DFT-r2SCAN gives tetragonal TaPt (space group P4/nmm) a heat of formation of -0.68 eV per atom.
DFT-PBEsol gives ScTiFe4 (space group F-43m) (remark: doubtful) a heat of formation of -0.31 eV per atom.